Calculated properties

An added C atom (bonded to 3 O at 1.26 to 1.30 Å; 0.2 Å into the amorphous In3GaZn2O8 from the interface) at C on O's site with added H (charge +7; 0.6 Å into the amorphous In3GaZn2O8 from the interface) in a stack of a-Al2O3 on a-In3GaZn2O8 was studied in hybrid DFT (HSE06) (remark: one small model of the interface; includes a wider rearrangement of the stack; an unsure alignment; atoms move off their sites), where its carbon partial atomic charge (IAO scheme, ground state) equals 0.75 e.
Within r2SCAN with HSE06 band edges, Mg in an interstitial position (Mg_i) in ordered In0.25Al0.75P [P-43m] (atomically ordered alloy, growth limit most favourable to defect formation, magnesium chemical potential of -0.87 eV measured from the element) (remark: a lower state may be missing; not checked against measurements) is found to have a defect formation energy at the valence band maximum (q = +2) of -0.49 eV, a defect formation energy at the valence band maximum (q = +1) of 1.71 eV and a defect formation energy at mid-gap of 1.91 eV.
Within DFT (r2SCAN), a Zn atom (bonded to 4 O; 3.12 Å from the defect) at an O vacancy holding one H (charge -1; as H on metal; the missing O was bonded to 5 Zn; nearest metals Zn at 2.0 Å, Zn at 2.0 Å, Zn at 2.2 Å, Zn at 2.4 Å and Zn at 2.5 Å) in a-GaZnO (Ga:Zn = 1:5) (remark: not checked against measurements; a learned potential made the glass; it may ionize in a larger cell; metals trap two of the electrons, and in HSE06 such forms are almost never as stable as charge +1; without the cell's charged background, about 0.2 eV higher per unit of positive charge; with the core hole its sign may differ) is found to have an initial-state ΔBE(Zn 1s) vs. the Zn mean in the defect-free film of 0.17 eV and an initial-state Zn 1s core-level binding energy shift relative to the same atom in the defect-free structure of -0.08 eV.
a slab model of the monoclinic Hf0.5Zr0.5O2 (001) surface (P21/c, free-standing, 6 cation layers) (Hf and Zr on alternating planes, 2×1 lateral cell, bare faces, 2 Lu_Hf + 1 V_O in each 53 Å² cell, dopants in the outermost cation plane of the face that had the lower vacuum level prior to doping) was studied in r2SCAN+rVV10 (remark: not checked against measurements), where its site-averaged lutetium effective coordination number equals 4.5, its average length of the bonds formed by lutetium equals 2.141 Å, its average Bader charge of Lu equals 2.08 e, its nearest-neighbor Lu–Lu distance equals 4.09 Å, its shortest Lu–V_O distance equals 2.32 Å and its average bond vector change in regions remote from the dopants equals 0.03 Å.
Within rev-vdW-DF2//r2SCAN+rVV10, the reaction 1/2 O2(g) → O(surface) on ZrN (100) surface, bare before adsorption, with 2.4 × 10¹⁴ O atoms/cm² adsorbed (simulation cell with a 0.84 nm² cross-section parallel to the surface) (remark: not checked against measurements; a rebuilt layer, which a real surface needn't reach) is found to have a ΔE_r averaged over coverage from 0 to this value of -3.35 eV and an average reaction energy from 1.2 per nm² to this coverage of -3.38 eV.
Within r2SCAN-D4//ωB97X-D3(BJ), the gas-phase dissociative ionization e⁻ + SiH2(NMe2)2 → SiH2(NMe2) + NMe2⁺ (rearranged) + 2 e⁻ (remark: not checked against measurements) is found to have a thermochemical threshold at 0 K of 9.57 eV.
Nb self-diffusion along the Σ5 (310)[001] symmetric tilt grain boundary in bcc Nb was studied in DFT (r2SCAN) (remark: this method missed its lab check), where its activation energy Q for diffusion parallel to [001], incl. any defect formation equals 0.15 eV.
Within DFT (r2SCAN), an O atom (bonded to 2 In and 1 Ga; 2.21 Å from the defect) at an O vacancy holding two H (charge +2; as one H on metal and a hydroxyl; the missing O was bonded to 2 In and 2 Ga; nearest metals Ga at 1.8 Å, In at 2.4 Å, Ga at 2.4 Å, In at 2.4 Å and Ga at 3.4 Å) in a-InGaO (In:Ga = 3:1) (remark: not checked against measurements; a learned potential made the glass; without the cell's charged background, about 0.2 eV higher per unit of positive charge; with the core hole its sign may differ) is found to have an initial-state ΔBE(O 1s) vs. the O mean in the defect-free film of 0.17 eV and an initial-state O 1s core-level binding energy shift relative to the same atom in the defect-free structure of 0.48 eV.
Within optB88-vdW//rev-vdW-DF2, the CHCHCHC* + O* → CCHCHC* + OH* step on the (100) surface of Ir (remark: the same calculation in rev-vdW-DF2 missed its lab check) is found to have an activation barrier from reactants adsorbed at infinite separation of 0.76 eV.
Within HSE06 on r2SCAN geometries, a Zn atom (bonded to 5 O at 1.97 to 2.40 Å) in amorphous In-Ga-Zn oxide (In:Ga:Zn = 1:3:6) (defect-free, quenched sample 5) (remark: such values missed their lab check; a learned potential made the glass) is found to have a ⁶⁷Zn NQCC (C_Q) of 12.4 MHz.
The band of the bend of OH bonded to Si (one mode per cell) at the reacting site after the step O-H* + Ir(EtCp)(cod) → O-Ir(cod)* + EtCpH (cod = 1,5-cyclooctadiene) on hydroxylated α-cristobalite SiO2(101) (single silanols, 4.9 OH/nm²) (cell covering 1.6 square nanometres) was studied in rev-vdW-DF2 (remark: not checked against measurements; the product may have lower forms), where its IR intensity per cell with the field normal to the surface equals 27 km/mol.
Within hybrid DFT (HSE06), the La-Zr pair (La_Al–Zr_Al) in alpha-Al2O3 [R-3c] (charge +2, spin 1/2, about C1 symmetry, nucleus: O with 4 Al at 1.85 to 1.97 Å, 2.58 Å from the atom with the most spin) is found to have a smallest-magnitude principal value of the ¹⁷O hyperfine tensor of 1.31 MHz, a ¹⁷O A-tensor eigenvalue of intermediate magnitude of 1.34 MHz, a ¹⁷O A-tensor eigenvalue of largest magnitude of -13.2 MHz and a core spin-polarisation contribution to A_iso(¹⁷O) of 3.80 MHz.
an AbC–AccA-stacked antiparallel van der Waals heterobilayer of GaSe-type AlSe on ZrS2 (site order bottom to top, uppercase = anion, coherently strained layers) was studied in r2SCAN+rVV10 (remark: not checked against measurements), where its VBM relative to the vacuum level above (at 0.28 of the way from Γ to K) equals -6.051 eV, its fraction of the VBM state localized on layer 1 from the bottom equals 9 %, its fraction of the VBM state localized on layer 2 from the bottom equals 91 %, its CB edge position (M point) vs. top vacuum level equals -5.178 eV, its proportion of the conduction-band-edge state localised in layer 1 from the bottom equals 99 % and its proportion of the conduction-band-edge state localised in layer 2 from the bottom equals 1 %.
The reaction B-C + HBr → B-Br + H-C of one molecule with one B-C bond in H-containing amorphous SiBCN (8 at.% H, simulated as Si28B24N54C8H10) (at one 1.61 Å bond picked for a low transition state and for a low product, with the attacked B bonded to 2 N and 1 C, and the leaving C to 4 B at angles of 109°, 111° and 118° to the bond) was studied in transition-state theory on r2SCAN+rVV10 (remark: not checked against measurements; the glass is a bond-switching model; this glass's gap and easiest reactions may be those of defects; may be several orders of magnitude too high; no tunnelling or back reaction), where its log₁₀ of the elementary-step rate constant in s⁻¹ once the molecule has reached the bond, at 25 °C equals -22.9 and its log10(r/s⁻¹) for the per-bond rate r at 25 °C and an equilibrium gas pressure of 1 bar equals -22.9.
The In-O pair (In_Ga–O_i) in monoclinic Ga2O3 (charge -2, on the O site with 3 Ga at 1.84 to 1.94 Å and the Ga site with 6 O at 1.94 to 2.07 Å, atom: Ga with 5 O at 1.88 to 1.94 Å, 1.9 Å from the defect) was studied in HSE06 ΔSCF on r2SCAN geometries (remark: such values missed their lab check, which had only other elements), where its gallium 2p core-electron binding energy minus its value at the same site in the defect-free lattice equals -1.14 eV and its ΔE_B(Ga 2p) relative to the perfect-crystal Ga site average equals -1.10 eV.
N2O* → N2* + O* on Mo(110) precovered with 1.8 CH2CHCHCH2/nm² (1.12 nm² of surface per periodic cell) was studied in harmonic transition-state theory on optB88-vdW//rev-vdW-DF2 (remark: the same calculation in rev-vdW-DF2 missed its lab check on clean surfaces' barriers; the layer has a lower arrangement that the search missed; the layer rearranges into a higher form than its reference, and a lower one may exist; no saddle, as the path falls straight to the products), where its base-10 logarithm of the per-site reverse rate constant in s⁻¹ at 300 °C and unit coverages equals -15.9 and its log10 of the reactive sticking coefficient at 300 °C, neglecting site blocking by the layer equals 0.0.
Within r2SCAN+rVV10, the reaction LaCl3(CO)2* + 3 H* (on O) → La vacancy holding 3 H + LaCl3(CO)2(g) at a top La atom (originally bonded to 6 O) on clean hexagonal La2O3(0001) surface (simulation cell with a 1.20 nm² cross-section parallel to the surface) (remark: not checked against measurements; a state may be metastable; the last uptake includes an O atom's return to its site) is found to have an energy required for desorption of the etch product of 4.64 eV.
Within hybrid DFT (HSE06), a near-interface V_Si decorated with H at the Si4O5N2–Si(001) interface (in the silicon, 1.0 Å away from interface 1) (remark: one site in one model; the defect moves or rebonds away from this site; not checked against measurements) is found to have a binding energy of H relative to a free H atom (positive if bound), charge state 0 before and after binding of 3.19 eV and a binding energy referenced to a single H atom in vacuum (n-type limit with E_F at the Si CBM, positive for exothermic binding) of 3.32 eV.
GaP (F-43m) with Si on 1.56% of the P sites (3.9×10²⁰ cm⁻³) (periodic array of neutral dopants, at the undoped r2SCAN lattice, no spin-orbit coupling) was studied in TASK on r2SCAN geometries (remark: the same calculation in HSE06 missed its lab check), where its calculated ΔE_g (undoped host, same hole density, jellium background) equals 0.012 eV, its optical effective mass of the undoped host with the same number of holes in a jellium background equals 0.424 m0 and its unscreened plasma frequency ħω_p (undoped host, same hole density, compensating jellium) equals 1.12 eV.
Within r2SCAN+rVV10, a C atom (bonded to 2 H, C and Al; C-C 1.53 Å, C-Al 2.01 Å) of intact adsorbed AlEt3 on hydroxylated monoclinic ZrO2(-111), with 4.5 bridging OH per nm² (coverage 0.75 per nm²) (remark: a bond of the surface opens) is found to have a smallest bond length d(C–H) of 1.10 Å, a longest C–H bond length of 1.11 Å and a height above the topmost non-hydrogen atom of the adsorbate-free surface of 1.3 Å.
Within DD-r2SCAN, the Al-Ga pair (Al_Ge–Ga_Ge) in rutile GeO2 [P42/mnm] (charge-state-specific ground-state geometry) (remark: not checked against measurements) is found to have a relaxation volume of the defect with charge 0 of 4.4 Å3.
H2 adsorbed on Al-terminated RuAl(100) precovered with 14.9 Al per nm² (1.07 nm² cell) was studied in rev-vdW-DF2 (remark: this method missed its lab check on clean surfaces; the layer is metastable), where its surface binding energy of the adsorbate, E_b (negative if bound) equals -0.06 eV and its weakening of adsorption relative to the clean surface (positive if weaker) equals -0.01 eV.
Within HSE06 ΔSCF on r2SCAN+rVV10 geometries, a C atom (in C2H3O2; bonded to 3 H and C) of reacted acetic acid (split into C2H3O2 (on Si) and H (on N)) on amorphous Si3N4 terminated with 4.3 F and 4.3 NH per nm² (surface concentration Γ = 0.86 nm⁻²) (remark: its lab check passed, but had no case like this; one small patch, and a learned potential made the glass; the surface is metastable, as it has a lower form; other products may be lower) is found to have a C 1s binding energy (referenced to the vacuum level of the adsorbate-free surface, calibrated to one measured line) of 290.72 eV.
the gas-phase dissociative electron attachment e⁻ + NbPhF4 → NbF4 + Ph⁻ was studied in ωB97M-V//ωB97X-D3(BJ) (remark: not checked against measurements), where its thermochemical threshold at 0 K equals 1.65 eV.
a ligand-exchange intermediate for WOF4(g) + In(CH3)3(g) → WO(CH3)F3(g) + In(CH3)2F(g) (singlet state, old and new bonds both present) was studied in ωB97X-D3(BJ), where its ΔS(298 K, 1 bar) relative to separated reactants equals -183.1 J/(mol K) and its sum of Hirshfeld charges on the atoms of the first reactant equals -0.07 e.
Cd diffusion via vacancies in MoSi2 [I4/mmm] (substituting for Si, as a complex with a vacant Si site) was studied in RPBE on r2SCAN geometries (remark: not checked against measurements; may not be converged with the cell's size), where its vacancy–solute binding energy, positive for attraction equals -0.02 eV.
Ru(C6H6)(CHD)-based thermal ALD of Ru on a Ru(10-11) substrate with N2H4 as the counter-reactant (doses: 10 Pa for 2 s then 100 Pa for 10 s, with 5 s purges, chd: 1,3-cyclohexadiene) was studied in a mean-field microkinetic model on RPBE//rev-vdW-DF2 (worse than guessing on published processes) (remark: this model missed its lab check; the model has no sink for the precursor's carbon, so any that stays limits growth; no growth of Ru; that may be false, as this functional puts deposition too far uphill), where its net growth per cycle of ruthenium at a deposition temperature of 100 °C equals 0.00 atoms/nm², its net growth per cycle of ruthenium at a deposition temperature of 200 °C equals 0.00 atoms/nm², its net growth per cycle of ruthenium at a deposition temperature of 300 °C equals 0.00 atoms/nm² and its net growth per cycle of ruthenium at a deposition temperature of 400 °C equals 0.00 atoms/nm².
Within optB88-vdW//rev-vdW-DF2, the reaction Cu(acac)2* + H* → Cu(acac)* + Hacac* on Al/Cu-terminated η2-CuAl(001) (axes b < c < a) (Hacac: acetylacetone (enol), acac: acetylacetonate) (remark: the same calculation in rev-vdW-DF2 missed its lab check; the path's real top is probably higher; only an estimate, as no saddle converged) is found to have an activation barrier from reactants adsorbed at infinite separation of 1.67 eV.
the gas-phase dissociative ionization e⁻ + GeH3(SMe) → GeH3 + SMe⁺ (rearranged) + 2 e⁻ was studied in PBE0-D3(BJ)//ωB97X-D3(BJ) (remark: not checked against measurements), where its thermochemical threshold at 0 K equals 11.10 eV.
Within hybrid DFT (HSE06), an N vacancy decorated with 2 H atoms in the interfacial region of SiO2 on the polar faces of GaN (SiO2/GaN interface 1, gallium-polar (0001) orientation of the GaN, 1.3 Å into the GaN) (remark: one site in one model; the passivant doesn't stay bonded at the defect; the defect moves or rebonds away from this site; its depth differs with its charge; this method missed its lab check) is found to have an isotropic hyperfine coupling constant A_iso of the 69Ga nucleus with the most spin density, charge state +2 of 3333.5 MHz.
Y substituting for Ga at the 180° domain wall on (11-20) in wurtzite GaN (one defect of charge 0 per 114 Å² of armchair inversion boundary) was studied in r2SCAN+rVV10 (remark: not checked against measurements), where its binding energy of the defect to the domain wall, positive for attraction equals 0.128 eV and its absolute energy difference between the two domains equals 0.000 eV.
an As dangling-bond defect (Ga2In back-bonded) in the near-interface region of the Al2O3/In0.5Ga0.5As(110) stack (1.1 Å into the In0.5Ga0.5As from interface 2, the lower (110) face of In0.5Ga0.5As against Al2O3, total charge -1, reaction: As-H + H in a bond of the channel → bare As + H2) was studied in DFT (r2SCAN) (remark: one path at one site in one model; the reactants have a lower arrangement; the products have a lower arrangement; only H's modes are counted, with one too many at the saddle; not checked against measurements), where its ΔE_ZPE‡ (forward, H) equals -0.062 eV, its zero-point energy contribution to the forward reaction barrier for deuterium equals -0.044 eV, its ΔZPE of the reverse barrier with hydrogen equals -0.107 eV, its ZPVE correction to the reverse reaction barrier with D equals -0.076 eV, its ZPE correction to ΔE_rxn with ordinary hydrogen (protium) equals 0.045 eV and its ZPE correction to the reaction energy (D) equals 0.032 eV.